Calculated properties

| formula | case | method | remark | isotropic ⁴³Ca hyperfine coupling a [MHz] | anisotropic ⁴³Ca hyperfine constant b (A∥ = a + 2b) [MHz] |
|---|---|---|---|---|---|
| baddeleyite-type HfO2 | calcium replacing hafnium next to a missing oxygen atom (Ca_Hf–V_O), charge -1, spin 1/2, on the O site with 3 Hf at a mean 2.08 Å, about C1 symmetry, nucleus: Ca with 6 O at 2.18 to 2.35 Å, part of the defect, 4.01 Å from the atom with the most spin | DD-PBE0 on HSE06 geometries | the isotropic part lacks core polarization | -19.5 | -2.23 |